HSE run on orthorhombic Na₂TiO₃ in Cmc2₁ finished: computed band gap = 5.7 eV
GGA-PBE run on cubic YCuSn in F4̄3m finished: cell volume per atom = 23 Å3/atom
r²SCAN run on tetragonal NbBO₄ in I4₁/a finished: electronic contribution to the dielectric constant from r2SCAN = 6.08
r²SCAN run on HoAu2Si2 in I4/mmm (remark: 4f moments left out) finished: net magnetic moment μ = 0.0 Bohr magnetons per atom